Computed values

Calculations on CaGaIn3 (C2/m) with r2SCAN yield an ε1 at 633 nm of -21 and an imaginary part of the dielectric function at 633 nm of 27.
Calculations on BaGa3Pt (I4mm) with r2SCAN yield an ε1 at 633 nm of -13 and an imaginary part of the dielectric function at 633 nm of 16.
With r2SCAN, we obtain for NiPd2Sn4 (C2/m) an ε1 at 633 nm of -3.1 and an imaginary part of the dielectric function at 633 nm of 24.
Calculations on Sc3AuAl3Ge2 (P-62m) with r2SCAN yield an ε1 at 633 nm of 7.5 and an imaginary part of the dielectric function at 633 nm of 20.